Simulation summary

compound, symmetry, system, theory, remark, result
cubic gallium(III) arsenide, -, "pair made of an As antisite on the Ga site and a substitutional Cu impurity at the Ga site, charge 0, atom: Cu with 4 As at 2.32 to 2.36 Å, part of the defect", PBEsol ΔSCF on r²SCAN geometries, "such values missed their lab check, which had only other elements; one k-point can split like atoms by about 0.3 eV", core-level Cu 2p binding-energy shift (relative to Cu on Ga's site at charge -2) 0.66 eV
baddeleyite-type hafnium dioxide, -, "pair made of a substitutional Sn impurity at the Hf site and an interstitial Cu atom, charge +1, atom: Cu with 4 O at 1.92 to 2.41 Å, 1 Sn at 2.54 Å and 3 Hf at 2.68 to 2.82 Å, part of the defect", PBEsol ΔSCF on r²SCAN geometries, "such values missed their lab check, which had only other elements", core-level Cu 2p binding-energy shift (relative to Cu on Hf's site at charge -3) 2.91 eV
dicopper oxide, "Pn-3m, cubic", "pair made of a substitutional Mg impurity at the Cu site and a substitutional Mg impurity at the Cu site, charge +2, atom: Cu with 2 O at 2.05 to 2.08 Å and 4 Cu at 2.31 to 2.55 Å, part of the defect", HSE06 ΔSCF on r²SCAN geometries, "such values missed their lab check, which had only other elements", core-level Cu 2p binding-energy shift (relative to the perfect crystal) 1.08 eV